Task: estimate the DFT (r2SCAN) result for Lu2Si2O7 (C2/m).
Answer: formation energy -3.5 eV per atom

Q: What does DFT (r2SCAN) give for KIO4 (P2/c)?
A: The formation energy is -0.7 eV per atom.
Experiment gives KIO4 (I41/a) a formation enthalpy of -467.2 kJ/mol (298 K).

Q: What does r2SCAN+U+rVV10 give for Rb₃Fe₂Br₂Cl₇ (Cm, #8)?
A: The formation energy is -1.6 eV per atom.

Task: estimate the DFT (r2SCAN) result for Ca₂Pb (Fm-3m, #225).
Answer: formation energy -0.7 eV per atom
In the lab, Ca2Pb (Pnma) shows a formation enthalpy of -51.5 kcal/mol (298 K).

Task: estimate the r2SCAN+rVV10 result for RbBeP (C2/m, #12).
Answer: formation energy -0.6 eV per atom

Q: What does r2SCAN+rVV10 give for PdHfSe₂ (P-3m1, #164)?
A: The formation energy is -1.0 eV per atom.

Q: What does HSEsol give for CsNbCl₆ (C2/c, #15)?
A: The formation energy is -1.7 eV per atom.

Q: What does DFT (r2SCAN) give for CaYMn₂O₆ (Pmn2₁, #31)?
A: The formation energy is -2.8 eV per atom.

Q: What does r2SCAN+rVV10 give for NbSeBr₂ (C2/m, #12)?
A: The formation energy is -1.0 eV per atom.

Task: estimate the DFT-PBE result for ErPdGa (Pnma).
Answer: formation energy -0.9 eV per atom

Task: estimate the DFT (r2SCAN) result for Cs₂CdTl₇ (P4₂/mcm, #132).
Answer: formation energy -0.1 eV per atom

Task: estimate the DFT-PBE result for Ag₂HgSnS₄ (I-4, #82).
Answer: formation energy -0.2 eV per atom

Q: What does DFT (r2SCAN) give for La₂RhSi₃ (Fmmm, #69)?
A: The formation energy is -1.0 eV per atom.

Task: estimate the hybrid DFT (HSE06) result for Cu₂ZnTiS₄ (I-4, #82).
Answer: formation energy -0.9 eV per atom

Q: What does DFT (r2SCAN) give for Na₃Ca₂Ti₃O₈ (R-3m, #166)?
A: The formation energy is -2.8 eV per atom.

Task: estimate the DFT (r2SCAN) result for NaPr₂OsO₆ (P2₁/c, #14).
Answer: formation energy -2.6 eV per atom

Q: What does DFT (r2SCAN) give for Cu₂FeCrS₄ (I-4, #82)?
A: The formation energy is -0.5 eV per atom.

Task: estimate the DFT-PBE result for ZrO₂ (P2₁/m, #11).
Answer: formation energy -3.4 eV per atom
In the lab, ZrO2 (phase not stated) shows a formation enthalpy of -1086 kJ/mol (298 K, nonstoichiometric compound).

Q: What does DFT-PBE give for NaBaPO4 (I-4)?
A: The formation energy is -2.5 eV per atom.

Task: estimate the r2SCAN+U result for Fe₉Cr₃O₁₆ (C2/m, #12).
Answer: formation energy -1.8 eV per atom

Q: What does r2SCAN+rVV10 give for Cs2BeMn2Se4 (P42/mcm)?
A: The formation energy is -1.2 eV per atom.

Q: What does DFT (r2SCAN) give for K₂SO₄ (P6₃mc, #186)?
A: The formation energy is -2.0 eV per atom.
When K2SO4 (II, Pnma) is measured, the formation enthalpy is -342.66 kcal/mol (298 K).

Q: What does r2SCAN+rVV10 give for NaLu3O5 (Cm)?
A: The formation energy is -3.4 eV per atom.

Q: What does r2SCAN+U+rVV10 give for CuMnCl₃ (R-3, #148)?
A: The formation energy is -1.2 eV per atom.

Task: estimate the hybrid DFT (HSE06) result for Ca₃Sm₂Tc₃O₁₂ (P-1, #2).
Answer: formation energy -2.6 eV per atom

Task: estimate the r2SCAN+U result for LiNi₂O₄ (P4₁22, #91).
Answer: formation energy -1.2 eV per atom

Q: What does DFT-PBE give for NdCo₂Ge₂ (I4/mmm, #139)?
A: The formation energy is -0.6 eV per atom.

Q: What does r2SCAN+U give for CrNbVO₆ (P-42₁m, #113)?
A: The formation energy is -2.6 eV per atom.

Task: estimate the DFT (r2SCAN) result for MnTiO₄ (I4₁md, #109).
Answer: formation energy -2.6 eV per atom

Task: estimate the DFT (r2SCAN) result for CePtBi (F-43m).
Answer: formation energy -1.1 eV per atom

Task: estimate the r2SCAN+U result for CrMoOF₄ (P-1, #2).
Answer: formation energy -2.7 eV per atom

Task: estimate the DFT (r2SCAN) result for B2 GdZn.
Answer: formation energy -0.3 eV per atom